Task: estimate the PBEsol result for a (100)-oriented RbAgGaF6 surface (space group #5) (5.7 Å slab).
Answer: calculated band gap 0.00 eV

Task: estimate the MGGAC result for W2Mo5C7 (space group #187).
Answer: density of states within about 0.4 eV of the Fermi level 0.183 states/eV per atom

Task: estimate the HSE06 result for a (110)-oriented InSn2Se4 surface (space group #122) (10.4 Å slab).
Answer: density of states within about 0.2 eV of the Fermi level 0.307 states/eV per atom

Task: estimate the HSE06 result for a (10-10)-oriented Zr2Fe3Si surface (space group #194) (12.8 Å slab) (remark: doubtful: it includes the strain energy of another functional's geometry).
Answer: surface energy 2.08 J/m²

Q: What does GAM give for ordered Ta0.5Nb0.5Ru3 (space group #123)?
A: The calculated band gap is 0.00 eV.

Task: estimate the r2SCAN result for a (001)-oriented MnCo8 surface (space group #139) (5.2 Å slab).
Answer: work function 4.30 eV

Task: estimate the MACE-MPA-0 (machine-learned potential) result for La5Ga2 (space group #72).
Answer: volume 30.3 Å³ per atom

Q: What does r2SCAN give for substitutional Hf on the Bi site (Hf_Bi) in Y2BiO2 (space group #139) (1 out of 5)?
A: The substitution energy is 2.84 eV.